First-principles data

Q: What does DFT (LDA) give for Nb5MoN6 in P-31m (remark: doubtful: it includes the strain energy of another functional's geometry)?
A: The energy of mixing from MoN and NbN in the P63/mmc structure is -12.57 meV/atom.